Q: What does r²SCAN give for ZrHf5N6 (C2/m)?
A: The volume per atom is 11.7 A^3/atom.

Q: What does r²SCAN give for Zr5Mg3C (P6_3/mcm)?
A: The mass density is 4.85 g/cc, the cohesive energy is 4.67 eV atom⁻¹ and the electronic density of states at the Fermi level N(EF) is 0.636 per eV per atom.

Task: estimate the r²SCAN result for TiHf15Y16O56 (R-3m).
Answer: magnetic moment 0.00 μ_B/atom

Task: estimate the r2SCAN0 result for Zr15GeO32 (P1).
Answer: computed bandgap energy 6.33 eV

Q: What does r2SCAN+rVV10 give for Mo3WSb4O4F36 (P1)?
A: The magnetic moment is 0.00 μ_B/atom.

Q: What does r²SCAN give for Sc2Se3 (Fddd)?
A: The r2SCAN electronic dielectric constant is 8.36.

Q: What does HSE give for scheelite-type WCaO4?
A: The computed minimum vertical gap between the valence and conduction bands is 5.68 eV.

Q: What does r²SCAN give for CaSr3O4 (Pm-3m)?
A: The mass density is 4.64 g/cc, the decomposition energy (negative if stable) is 37 meV atom⁻¹ and the cohesive energy is 5.35 eV atom⁻¹.

Task: estimate the r²SCAN result for the In2HgS4 thiospinel (210) surface.
Answer: E_surf 0.49 J/m²

Q: What does r²SCAN give for YSbSe3 (P2_1/m)?
A: The incompressibility is 22 GPa.

Q: What does r²SCAN give for Mn3Si (I4/mmm)?
A: The particle elongation (Gibbs–Wulff construction) is 1, the flatness of the Wulff polyhedron is 1.02, the ⟨γ⟩_Wulff is 1.938 J/m², the formation energy of a 5 nm nanoparticle is -0.096 eV atom⁻¹ and the Wadell sphericity of the Wulff polyhedron is 0.93.

Task: estimate the r²SCAN result for Ti3C2N (Immm).
Answer: volume per atom 9.9 A^3/atom